hydroxylated α-Al2O3(0001), with 15.3 bridging OH per nm², band of the rock of SiH2 bonded to Cl and O (mixed with the antisymmetric Al-O stretch of O bonded to two Al and Si; one mode per cell) at the reacting site after the step O-H* + SiH2Cl2 → O-SiH2Cl* + HCl, 1.4 nm² cell
functional: rev-vdW-DF2
remark: such values missed their lab check in r2SCAN+rVV10; the product may have lower forms
harm. freq.: 651 cm^-1

Ti–O bond cleavage in Ti(OH)3-OTi(OH)3 (a cluster model of TiO2) by F⁻ in aqueous solution, 6 additional explicit waters, etchant concentration 1 mol L⁻¹, via initial coordination of the entering ligand to the metal, not the lowest route located
functional: PBE0-D3(BJ)/SMD//B3LYP-D4
remark: this method missed its lab check; the metal has fewer neighbors than in many solids, so may react far more easily than its film; the metal may hold too few waters; ωB97M-V's barriers on metals are below measured ones; forms with a further bridge, which can be much lower, were left out
Gibbs energy of activation at 25 °C taken as the largest increase from the reactants or any preceding minimum: 41.3 kJ mol⁻¹

an O vacancy near the interface of HfO2/SiO2 on Si(110), 0.3 Å into the amorphous SiO2 from interface 2, the first interface of SiO2 with HfO2, at a site bonded to 1 Hf + 1 Si
functional: TASK
remark: one site in one model; one charge is only metastable; includes a wider rearrangement of the stack; not converged with the cell's size; the same calculation in HSE06 missed its lab check
trap energy E_T − E_V for the +2/+1 transition, referenced to the Si valence band: 2.10 eV
trap energy E_T − E_V for the +2/0 transition, referenced to the Si valence band: 1.08 eV

β-Si3N4 (0001) facet functionalized with NH2 at 6.0/nm² and NH at 6.0/nm², C atom (in a molecule with no bond to the surface; bonded to H, 2 C and Hf; one of 10 alike) of intact adsorbed HfCp2Cl2, surface coverage 0.67 nm⁻²
functional: r²SCAN+rVV10
interatomic distance between bonded C and H atoms: 1.08 Å
shortest C-C bond distance: 1.41 Å
largest bonded C–C distance: 1.42 Å
interatomic distance between bonded C and Hf atoms: 2.49 Å
z coordinate relative to the highest non-hydrogen atom of the slab without adsorbate: 2.7 Å

AlGa7As8 (F-43m, No. 216), point defect Sn_{Al}, chemically ordered alloy
functional: DD-RSH-CAM + a hydrogenic model with r²SCAN's band mass
remark: spin-orbit coupling matters here, and is left out; this method missed its lab check
ε(0/+1) − E_v: 1.71 eV
E_c − ε(0/+1): 0.00 eV

a-SiO2 surface, OH coverage 4.1 nm⁻², reaction O-H* + O-Ni(C5H5)* → (O)2Ni* + CpH (later ligand exchange; following O-H* + NiCp2 → O-Ni(C5H5)* + CpH; the grafted Ni is bonded to one O and one OH of the surface), 1.45 nm² surface cell
functional: rev-vdW-DF2//r²SCAN+rVV10
remark: r2SCAN+rVV10 missed its lab check on barriers; a higher saddle may lie on the way; a lower path may exist; one patch of a glass that a learned potential made
reaction barrier: 1.28 eV
reverse activation energy from the adsorbed products: 0.61 eV
max(E_j − E_i) over all states i and later states j of the reaction path, including the desorbed state: 1.78 eV

c-BAs, point defect Ti_{B}, defect charge -1, 2S = 2, off-center Ti (vacancy-interstitial-like geometry), phonon-carrier scattering not included
functional: r²SCAN + T-matrix and Boltzmann transport
remark: this method missed its lab check on dopants that give free carriers; leaves out scattering by the defect's spin or reorientation
defect concentration giving Δκ_L/κ_L,0 = −10% at 300 K: 1.9e+17 per cm³
defect concentration giving Δκ_L/κ_L,0 = −50% at 300 K: 2e+18 per cm³

adsorbed CCHCHC(O)CCHCHC on Pt(111)
functional: r²SCAN+rVV10//rev-vdW-DF2
remark: the same calculation in rev-vdW-DF2 missed its lab check
ΔE_f (vs. CH4(g), H2O(g), H2(g)): 10.28 eV

Ta3N5 in the amorphous state, reaction Ta-N + H2 → Ta-H + H-N of one molecule with one Ta-N bond, at one representative 2.15 Å Ta–N bond, attacked Ta coordinated by 6 N, leaving N by 4 Ta at 77°, 103° and 163° to that bond
functional: PBE0-D3(BJ) on r²SCAN+rVV10 geometries
remark: the same calculation in r2SCAN+rVV10 missed its lab check on reaction energies; a learned potential made the glass; the search is unsure in glasses with a metal; the attacked bond doesn't fully break
overall reaction energy from the free gas molecule and guest-free glass to the product (negative if downhill): 0.34 eV

interstitial hydrogen in amorphous indium–gallium–tin–zinc oxide, In:Ga:Sn:Zn = 2:1:1:2, structure 5, 145 atoms per cell, E_F = E_C, μ = ½E(H2)
functional: HSE
remark: a learned potential made the glass; the activation energy is too high, to judge by measurements on In-Ga-Zn oxides
E_f + E_m (lowest formation energy, long-range migration barrier), q = +1: 0.01 eV

Pt(CH3)2(CO)2 + Si2H6 → Pt(SiH3)(CH3)(CO)2 + SiH3CH3 (silylation, gas phase)
functional: transition-state theory with Eckart tunneling on PW6B95-D3(BJ)//ωB97X-D3(BJ)
remark: not checked against measurements; a far lower saddle may exist
log₁₀[k_∞(100 °C)/(cm³ molec⁻¹ s⁻¹)]: -28.4
log₁₀[k_∞(200 °C)/(cm³ molec⁻¹ s⁻¹)]: -25.7
log₁₀[k_∞(300 °C)/(cm³ molec⁻¹ s⁻¹)]: -23.8
log₁₀[k_∞(400 °C)/(cm³ molec⁻¹ s⁻¹)]: -22.5

ZnO, nearest-neighbor Ag_{Zn}–V_{Zn} pair, M_tot = 1 μ_B at q = 0, M_tot = 0 μ_B at q = -1
functional: HISS + one-dimensional multiphonon theory with HSE06 coupling
remark: a lower electronic state was found; such values missed their lab check badly, and real capture can be far faster
electron trapping cross-section at 300 K, direct multiphonon mechanism, trap charge 0 before capture: 1.8e-19 cm²